Crystal & Space group & System & Theory & Result \\
\hline
Cs2RbCrOF5 & Fmm2 & - & r²SCAN+U & formation energy per atom -2.84 eV/atom \\
Zr6CoSb2 & No. 189 & 121Sb nuclear gamma resonance (NGR) spectrum & r²SCAN & Sb isomer shift relative to InSb 2.10 mm/s; Mössbauer quadrupole coupling of antimony -0.25 mm/s; EFG V_zz (Sb) 0.57 ×10²¹ V/m²; EFG asymmetry parameter η at the Sb site 0.00 \\